compound & space group & system & theory & remark & computed bandgap [eV] & experiment \\
\hline
tetragonal Ca2 Ga1 Sn1 & P4/mmm, tetragonal & - & HSE06 & - & 0.00 & - \\
cubic Cr1 Fe1 Ta2 & Fm3̄m, cubic & +3% biaxial strain in (001), no Poisson relaxation & PBEsol & - & 0.00 & - \\
monoclinic Na2 S1 Se3 Sn1 Zr1 & Pm, monoclinic & - & HSE06 & - & 0.31 & - \\
monoclinic ordered Mg₀.₇₅Zn₀.₂₅O & Pm, monoclinic & - & HSE06 & - & 4.34 & - \\
SrCa2As2 & P-3m1 & +2.4% biaxial strain in the (0001) plane, other dimensions held & PBEsol & - & 1.38 & - \\
tetragonal As1 Ga3 Sb2 & I4̄m2, tetragonal & - & r²SCAN & - & 0.30 & - \\
tolovkite (IrSbS) & P2₁3, cubic & - & DD-r2SCANH & - & 2.06 & - \\
monoclinic Pt1 S2 Se1 Sn1 Te1 & C2/m, monoclinic & uniaxially strained by +2.4% along [010] & HSE06+D3(BJ) & - & 0.87 & - \\
cubic Mg1 O6 Sr1 Ti2 & Fm3̄m, cubic & - & WC & - & 1.92 & - \\
orthorhombic Al4 C1 S4 & Cmc2₁, orthorhombic & - & evGW0@r2SCAN & - & 4.12 & - \\
orthorhombic WSnO₄ & - & +0.75% isotropic strain within the (100) plane & DD-RSH-CAM & doubtful: the cell may not be fully relaxed & 2.80 & unstrained WSnO4 (α, orthorhombic, Pnna): band gap 1.7 eV \\
cubic Co1 Mo6 Ru1 & Pm3̄, cubic & with the lattice vectors of V₆RuCo & HSE06 & - & 0.00 & - \\
tetragonal ordered LiMg₀.₅Zn₀.₅As & P4̄m2, tetragonal & - & PBEsol & - & 1.01 & - \\
rhombohedral calcium hafnate (CaHfO₃) & R3̄, rhombohedral & - & r2SCAN+D3(BJ) & - & 5.68 & - \\
InAlN2 & R3m & -0.8% biaxial strain in the (10-10) plane & HSE06 & - & 1.98 & Al0.5In0.5N (alloy, wurtzite, P63mc): optical gap 2.56 eV (film, sputtered on sapphire, degenerate n-type 10^20-10^21 cm-3, Burstein-Moss shifted) \\
tetragonal tetrabromosilane (SiBr₄) & I4̄2m, tetragonal & - & GW (G0W0@PBEsol) & - & 7.01 & - \\